DFT results

crystal	method	remark	activation energy for migration of the Hf–vacancy pair on Cu sites along [11̄0] [eV]	activation energy for migration of the Hf–vacancy pair on Cu sites along [332̄] [eV]
Hf diffusion along the Σ11 (113)[1-10] symmetric tilt grain boundary in fcc Cu	RPBE	the same calculation in r2SCAN missed its lab check	1.01	1.21